{"compound": "a-In–Ga–Zn–O with cation ratio In:Ga:Zn = 1:2:1", "system": "O atom (bonded to 1 In, 1 Ga and 1 Zn; 3.06 Å from the defect) at an O vacancy holding one H (charge +1; as H on metal; the missing O was bonded to 2 In and 1 Ga; nearest metals Ga at 1.9 Å, In at 2.3 Å, In at 2.3 Å, Zn at 3.0 Å and In at 3.7 Å)", "method": "LAK on r²SCAN geometries", "remark": "such values missed their lab check; a learned potential made the glass", "NQCC C_Q for ¹⁷O [MHz]": 4.87}
{"compound": "a-In–Ga–Zn–O with cation ratio In:Ga:Zn = 2:3:1", "system": "O atom (bonded to 1 In and 2 Ga at 1.83 to 2.10 Å), defect-free, quenched sample 3", "method": "LAK on r²SCAN geometries", "remark": "such values missed their lab check; a learned potential made the glass", "NQCC C_Q for ¹⁷O [MHz]": 4.42}
{"compound": "a-In–Ga–Zn–O with cation ratio In:Ga:Zn = 3:2:1", "system": "O atom (bonded to 2 Ga and 1 Zn at 1.86 to 1.90 Å), defect-free, quenched sample 8", "method": "r²SCAN with semicore states", "remark": "such values missed their lab check; a learned potential made the glass", "NQCC C_Q for ¹⁷O [MHz]": 6.38}
{"compound": "amorphous InGaO_x (In/Ga = 2/1)", "system": "O atom (bonded to 2 In and 2 Ga; 3.90 Å from the defect) at an O vacancy holding one H (charge -1; as H on metal; the missing O was bonded to 1 In and 2 Ga; nearest metals In at 1.7 Å, Ga at 1.9 Å, Ga at 2.4 Å, In at 3.2 Å and Ga at 3.4 Å)", "method": "LAK on r²SCAN geometries", "remark": "such values missed their lab check; a learned potential made the glass; it may ionize in a larger cell; metals trap two of the electrons, and in HSE06 such forms are almost never as stable as charge +1", "NQCC C_Q for ¹⁷O [MHz]": 3.63}
{"compound": "amorphous InGaO_x (In/Ga = 1/2)", "system": "O atom (bonded to 2 In and 1 Ga; 2.34 Å from the defect) at an O vacancy holding one H (charge -1; as H on metal; the missing O was bonded to 1 In and 2 Ga; nearest metals Ga at 1.5 Å, In at 1.6 Å, Ga at 2.3 Å, Ga at 3.3 Å and In at 3.4 Å)", "method": "LAK on r²SCAN geometries", "remark": "such values missed their lab check; a learned potential made the glass; metals trap two of the electrons, and in HSE06 such forms are almost never as stable as charge +1", "NQCC C_Q for ¹⁷O [MHz]": 4.91}
{"compound": "amorphous GaZnO_x (Ga/Zn = 1/1)", "system": "O atom (bonded to 4 Zn; 2.67 Å from the defect) at interstitial H (charge -1; as H on metal; nearest metals Ga at 1.5 Å, Zn at 2.1 Å, Ga at 2.7 Å, Zn at 2.9 Å and Ga at 3.1 Å)", "method": "LAK on r²SCAN geometries", "remark": "such values missed their lab check; a learned potential made the glass; usually not the lowest form at this charge; includes a lasting rearrangement of the glass", "NQCC C_Q for ¹⁷O [MHz]": 3.21}
{"compound": "a-In–Ga–Zn–O with cation ratio In:Ga:Zn = 10:1:1", "system": "O atom (bonded to 3 In and 1 Zn; 3.38 Å from the defect) at an O vacancy holding one H (charge +1; as H on metal; the missing O was bonded to 4 In; nearest metals In at 2.1 Å, In at 2.1 Å, In at 2.5 Å, In at 2.9 Å and Zn at 3.7 Å)", "method": "HSE06 on r²SCAN geometries", "remark": "such values missed their lab check; a learned potential made the glass", "NQCC C_Q for ¹⁷O [MHz]": -1.74}
{"compound": "amorphous GaZnO_x (Ga/Zn = 1/5)", "system": "O atom (bonded to 5 Zn; 3.33 Å from the defect) at interstitial H (charge +1; as a hydroxyl; nearest metals Zn at 2.4 Å, Zn at 2.5 Å, Zn at 2.5 Å, Zn at 2.6 Å and Zn at 2.6 Å)", "method": "LAK on r²SCAN geometries", "remark": "such values missed their lab check; a learned potential made the glass", "NQCC C_Q for ¹⁷O [MHz]": 3.35}
{"compound": "amorphous InGaO_x (In/Ga = 1/5)", "system": "O atom (bonded to 3 Ga; 3.56 Å from the defect) at an O vacancy (charge +2; the missing O was bonded to 1 In and 2 Ga; nearest metals Ga at 2.1 Å, Ga at 2.3 Å, In at 2.4 Å, Ga at 3.1 Å and Ga at 3.2 Å)", "method": "r2SCAN meta-GGA", "remark": "such values missed their lab check; a learned potential made the glass; includes a lasting rearrangement of the glass", "NQCC C_Q for ¹⁷O [MHz]": 5.73, "quadrupolar asymmetry parameter ηQ": 0.59}
{"compound": "amorphous Ga-Zn oxide (Ga:Zn = 5:1)", "system": "O atom (bonded to 2 Ga and 1 Zn; 3.63 Å from the defect) at interstitial H (charge +1; as a hydroxyl; nearest metals Ga at 2.3 Å, Zn at 2.4 Å, Zn at 2.8 Å, Ga at 3.0 Å and Ga at 3.3 Å)", "method": "HSE06 on r²SCAN geometries", "remark": "such values missed their lab check; a learned potential made the glass", "NQCC C_Q for ¹⁷O [MHz]": 5.34}
{"compound": "amorphous Ga-Zn oxide (Ga:Zn = 2:1)", "system": "O atom (of a hydroxyl; neighbours Zn at 2.03 Å (which has 4 O), Ga at 2.09 Å (5 O), Zn at 2.09 Å (4 O); H at 0.973 Å; 0.97 Å from the defect) at interstitial H (charge +1; as a hydroxyl; nearest metals Ga at 2.3 Å, Zn at 2.5 Å, Zn at 2.5 Å, Ga at 2.9 Å and Ga at 3.1 Å)", "method": "HSE06 on r²SCAN geometries", "remark": "such values missed their lab check; a learned potential made the glass", "NQCC C_Q for ¹⁷O [MHz]": -5.15, "quadrupolar asymmetry parameter ηQ": 0.50}
{"compound": "amorphous In-Zn oxide (In:Zn = 2:1)", "system": "O atom (bonded to 3 In and 1 Zn at 2.11 to 2.17 Å), defect-free, quenched sample 7", "method": "LAK on r²SCAN geometries", "remark": "such values missed their lab check; a learned potential made the glass", "NQCC C_Q for ¹⁷O [MHz]": 2.14}
{"compound": "amorphous InGaZnO4 (cooled at 3 K/ps)", "system": "O atom (bonded to 1 In, 1 Ga and 1 Zn; 2.51 Å from the defect) at an O vacancy holding one H (charge -1; as H on metal; the missing O was bonded to 1 In, 1 Ga and 1 Zn; nearest metals Ga at 1.6 Å, In at 1.9 Å, Zn at 1.9 Å, Ga at 3.2 Å and In at 3.5 Å)", "method": "HSE06 on r²SCAN geometries", "remark": "such values missed their lab check; a learned potential made the glass; metals trap two of the electrons, and in HSE06 such forms are almost never as stable as charge +1; includes a lasting rearrangement of the glass; the sign means little, as η is near 1", "NQCC C_Q for ¹⁷O [MHz]": -3.57}
{"compound": "a-In–Ga–Zn–O with cation ratio In:Ga:Zn = 4:1:1", "system": "O atom (bonded to 3 In at 2.05 to 2.14 Å), defect-free, quenched sample 7", "method": "LAK on r²SCAN geometries", "remark": "such values missed their lab check; a learned potential made the glass; the sign means little, as η is near 1", "NQCC C_Q for ¹⁷O [MHz]": -4.21}
{"compound": "a-In–Ga–Zn–O with cation ratio In:Ga:Zn = 3:1:1", "system": "O atom (bonded to 3 In and 1 Zn; 3.14 Å from the defect) at an O vacancy (charge 0; the missing O was bonded to 3 In; nearest metals In at 1.7 Å, In at 1.9 Å, In at 2.0 Å, In at 3.6 Å and Zn at 3.7 Å)", "method": "HSE06 on r²SCAN geometries", "remark": "such values missed their lab check; a learned potential made the glass", "NQCC C_Q for ¹⁷O [MHz]": 1.61}
{"compound": "amorphous In-Ga-Zn oxide (In:Ga:Zn = 1:4:1)", "system": "O atom (bonded to 3 Ga; 2.93 Å from the defect) at an O vacancy (charge +2; the missing O was bonded to 3 Ga; nearest metals Ga at 2.4 Å, Ga at 2.8 Å, Ga at 2.9 Å, Ga at 3.2 Å and Ga at 3.3 Å)", "method": "LAK on r²SCAN geometries", "remark": "such values missed their lab check; a learned potential made the glass; includes a lasting rearrangement of the glass", "NQCC C_Q for ¹⁷O [MHz]": 4.52}
{"compound": "amorphous InZnO_x (In/Zn = 1/2)", "system": "O atom (bonded to 1 In and 3 Zn; 2.85 Å from the defect) at an O vacancy holding one H (charge -1; as H on metal; the missing O was bonded to 1 In and 3 Zn; nearest metals Zn at 1.9 Å, Zn at 2.1 Å, In at 2.3 Å, Zn at 2.4 Å and Zn at 2.8 Å)", "method": "r2SCAN meta-GGA", "remark": "such values missed their lab check; a learned potential made the glass; it may ionize in a larger cell; metals trap two of the electrons, and in HSE06 such forms are almost never as stable as charge +1", "NQCC C_Q for ¹⁷O [MHz]": -1.47, "quadrupolar asymmetry parameter ηQ": 0.57}